DFT results

Formula; Space group; Case; measured; Functional; Remark; Result
Ru2NiAl3; P-3m1; 7.5 GPa; -; PET-OMat-S (machine-learned potential); without LO-TO splitting; highest zone-center phonon frequency 372 cm-1
Zn2TiPbO6; R3; -; -; WC; -; lowest optical phonon at the zone centre (negative if imaginary) 115.3 cm⁻¹
LiRuF6; P312; (0001)-plane biaxial strain: +1.2%; -; HSE; without LO-TO splitting; highest zone-center phonon frequency 673 cm-1
BaGeF6; R-3; -; -; HSEsol+SOC; doubtful; hole mass (harmonic mean over directions) 5.122 m_e
MnGaSi; I4/mmm; (001)-plane biaxial strain: -1%; -; r²SCAN; -; strain normal to the (001) plane 0.665 %
ordered ZrTe2Se0.5S0.5; Pm; -; -; rVV10; doubtful: this method may have relaxed the cell to another structure than the given one; "density of states within about 0.4 eV of the Fermi level 0.267 states/eV per atom; highest zone-centre vibration of the computed cell 277.8 cm⁻¹"
TiSeTe; P-3m1; -; TiSeTe (CdI2 type, P-3m1): density 5.79 g/cm³ (X-ray diffraction); rVV10; -; "lattice constant a 3.694 Å; lattice constant c 12.71 Å; density 5.625 g/cm³; mean distance to the nearest neighbour 2.695 Å"
YMnFeGe2; I-4m2; -; -; r²SCAN; -; net magnetic moment 1.19 μB/atom
wurtzite ZnS; P63mc; +0.75% shear strain between [0001] and [1-100]; unstrained ZnS (2H, P63mc): band gap 3.91 eV (2 K, gap at Gamma); DD-RSH-CAM; -; calculated smallest direct gap 4.144 eV
ordered Mg0.6Zn0.4O; R-3m; 4 GPa; -; GW (G0W0 from r2SCAN); -; calculated smallest direct gap 5.507 eV
WC-type zirconium monotelluride; -; (10-10)-plane biaxial strain: +0.8%; -; HSE; -; lowest optical phonon at the zone centre (negative if imaginary) 201.9 cm⁻¹
hexagonal-diamond Ge; P63/mmc; -; -; HSE; -; calculated band gap 0.38 eV